Calculated properties

Task: estimate the r²SCAN result for an O atom (bonded to 1 In and 2 Ga at 1.81 to 2.22 Å) in amorphous In-Ga oxide (In:Ga = 1:5) (defect-free, quenched sample 3) (remark: such values missed their lab check; a learned potential made the glass).
Answer: C_Q (e²qQ/h) of ¹⁷O -1.61 MHz and EFG asymmetry parameter η 0.58

Q: What does rev-vdW-DF2 give for HCOOH adsorbed on CO-precovered Ir(111) with 7.8 CO per nm² (lateral cell area: 1.03 nm²) (remark: this method missed its lab check on clean surfaces)?
A: The energy of adsorption (negative = exothermic) is -0.51 eV and the shift in adsorption energy vs. the clean surface (positive if weaker) is 0.23 eV.

Task: estimate the ωB97M-V on a saddle from the learned potential OrbMol-v2 result for the gas-phase reaction CoCp(CO) + Si(OH)3(Si(OH)3) → Co(Si(OH)3)2Cp(CO) (second reactant: a molecular model of an oxygen vacancy, which is an Si-Si bond; surface modeled: silica) (remark: not checked against measurements; DFT didn't confirm this saddle).
Answer: relative electronic energy of the TS of elementary step 2 of 2, triplet path, referenced to infinitely separated reactants -31.2 kJ/mol

Task: estimate the HSE06 on r2SCAN geometries result for Si (Fd-3m) doped with 1.56 at.% substitutional Se (7.7×10²⁰ cm⁻³) (regularly spaced neutral dopants, constrained to the pristine r2SCAN cell, no SO coupling) (remark: not checked against measurements; its carriers are neither clearly free nor bound).
Answer: calculated mean energy of the in-gap impurity band above the valence band maximum 1.02 eV, calculated onset of the in-gap impurity band (VBM set to zero) 0.59 eV, calculated in-gap impurity band maximum above the valence band edge 1.16 eV, fractional occupation of the impurity band in the band gap 100 %, Se contribution to the impurity band in the band gap 14 % and combined contribution of the sites adjacent to the Se dopant to the in-gap defect band 36 %

Task: estimate the r²SCAN result for an O atom (bonded to 3 Ga; 2.88 Å from the defect) at an O vacancy holding two H (charge +2; as one H on metal and a hydroxyl; the missing O was bonded to 2 Ga and 1 Zn; nearest metals Ga at 1.8 Å, Ga at 2.1 Å, Zn at 2.5 Å, Ga at 2.9 Å and Ga at 3.1 Å) in amorphous Ga-Zn oxide (Ga:Zn = 5:1) (remark: not checked against measurements; a learned potential made the glass; without the cell's charged background, about 0.2 eV higher per unit of positive charge; with the core hole its sign may differ).
Answer: initial-state oxygen 1s core-electron binding energy minus its mean value in the film without defects 0.85 eV and initial-state O 1s core-level binding energy shift relative to the same atom in the defect-free structure 0.20 eV

Q: What does HSE06 ΔSCF on r2SCAN+rVV10 geometries give for a surface Hf atom (bonded to 6 O; 0.8 Å below the adsorbate-free surface's top heavy atom) beside intact adsorbed SiMe3Cl on bare monoclinic HfO2(001) (coverage 0.95 per nm²) (remark: its lab check passed, but had no case like this; the surface is metastable, as it has a lower form; its calibration, in a metal, may not carry over; at best metastable, as a reacted form is lower; a bond of the surface opens; less sure for a transition metal in a compound)?
A: The BE(Hf 4f7/2) relative to E_vac of the surface prior to adsorption (single-line experimental calibration) is 21.89 eV.

Q: What does HSE06 ΔSCF on r2SCAN geometries give for an In atom (neighbours O at 2.08, 2.19, 2.20, 2.24 and 2.29 Å; H at 1.90 Å; nearest metal In at 3.18 Å; 1.9 Å from the defect) at interstitial H (charge -1; as H on metal; nearest metals In at 1.9 Å, In at 2.0 Å, In at 2.9 Å, In at 3.3 Å and In at 3.4 Å) in In2O3 in the amorphous state (remark: not checked against measurements; a learned potential made the glass; the structure isn't a minimum in HSE06; usually not the lowest form at this charge; without the cell's charged background, about 0.2 eV higher per unit of positive charge)?
A: The ΔEB(In 3d) with respect to the pristine-film In average is -0.24 eV.

Q: What does ωB97X-D3(BJ) give for the transition state for the gas-phase protolysis reaction MoHCl4 + H2 → MoH2Cl3 + HCl (on the doublet surface)?
A: The incipient H–Cl bond distance is 1.63 Å and the MBO(H···Cl) for the bond being formed is 0.37.

Q: What does r²SCAN give for an O atom (bonded to 3 In and 1 Zn; 3.45 Å from the defect) at an O vacancy (charge 0; the missing O was bonded to 2 In and 2 Ga; nearest metals In at 1.9 Å, Ga at 2.1 Å, Ga at 2.2 Å, In at 2.4 Å and Zn at 2.9 Å) in amorphous oxide with a metal composition of In:Ga:Zn = 2:1:2 (remark: such values missed their lab check; a learned potential made the glass; it may ionize in a larger cell)?
A: The C_Q (e²qQ/h) of ¹⁷O is 4.38 MHz and the EFG asymmetry parameter η is 0.07.

Task: estimate the harmonic transition-state theory on rev-vdW-DF2 result for *CH3CHCH2 → *CH3CCH2 + *H on Ni2Al3(10-11) (Al-terminated) (remark: this method missed its lab check on barriers).
Answer: log10(kf/s⁻¹) at 200 °C 1.5, log10(kf/s⁻¹) at 300 °C 3.6, log10(kf/s⁻¹) at 400 °C 5.0, log10 of the reverse reaction rate per site in s⁻¹ at unit coverages and 300 °C 6.1 and log₁₀ of the surface reaction probability per collision from the gas phase at 300 °C -0.5

Task: estimate the r2SCAN molecular dynamics result for one impact of a neutral 25 eV Ar atom on β polymorph of Si3N4 with 6.0 NH2 and 6.0 NH per nm² on its (0001) facet (normal incidence (θ = 0°), target point 0.1 Å from the highest Si atom, passing 0.52 Å from H 0.9 Å above the top and 0.98 Å from N at top level, slab held at 0 K, depth below the uppermost host atom (negative values above it)) (remark: one trajectory, not a mean).
Answer: kinetic energy of the projectile at t = 44.5 fs 4.21 eV, kinetic energy of the projectile at t = 46.9 fs 2.87 eV, kinetic energy of the projectile at t = 87.7 fs 2.90 eV, kinetic energy of the projectile at t = 118.4 fs 3.46 eV, kinetic energy of the projectile at t = 133.1 fs 3.50 eV and kinetic energy of the projectile at t = 163.2 fs 3.52 eV

Task: estimate the ωB97M-V/SMD//B3LYP-D4 result for water attack on cluster-modeled SiO2 (Si(OH)F2-OSiH3) with Si-O bond rupture in aqueous solution (1 further explicit water, in pure water, an alternative to the lowest path found, associative path) (remark: this method missed its lab check).
Answer: effective activation Gibbs energy at 25 °C (maximum rise above the lowest preceding minimum, reactants included) 67.0 kJ/mol